Simulation summary

Crystal; Case; Method; Remark; Result
amorphous hydrogenated silicon carbide (a-SiC:H) containing 42 at.% hydrogen (Si40C44H60 model); reaction Si-H + HBr → Si-Br + H2 of one molecule with one Si-H bond, at one 1.48 Å bond picked as typical, with the attacked Si bonded to 1 H, 1 C and 2 Si, and the leaving H to 1 Si; r2SCAN+rVV10; "the glass is a bond-switching model; other bonds change too; the molecule is no longer intact at the start; includes a lasting rearrangement of the glass"; ΔZPE of the pre-reaction complex (vs. free molecule + bare glass) 0.08 eV
amorphous organosilicate dielectric (SiCOH) containing one -CH3 group per silicon atom (simulated as Si22C22O33H66); reaction Si-CH3 + H2S → Si-SH + CH4 of one molecule with one Si-CH3 bond, at one 1.85 Å bond picked for a low transition state, with the attacked Si bonded to 2 O and 2 C, and the leaving C to 3 H and 1 Si at angles of 111°, 111° and 113° to the bond; r2SCAN+rVV10; the glass is a bond-switching model; "ΔZPE of the pre-reaction complex (vs. free molecule + bare glass) 0.06 eV; zero-point energy correction to the transition-state energy relative to the free gas and the empty glass 0.02 eV; zero-point energy correction to the energy of reaction (from the gas-phase molecule and the empty glass, with the by-product released as free gas) 0.07 eV"
amorphous Si:H at 10 at.% H concentration (cell composition H12Si108); reaction Si-H + NH3 → Si-NH2 + H2 of one molecule with one Si-H bond, at one 1.5 Å bond picked as typical, with the attacked Si bonded to H at 1.50, Si at 2.30, Si at 2.32 and Si at 2.32 Å, and the leaving H to 1 Si; r2SCAN+rVV10; "a learned potential made the glass; other bonds change too; some cells of the glass have a lower form"; ΔZPE of the pre-reaction complex (vs. free molecule + bare glass) 0.11 eV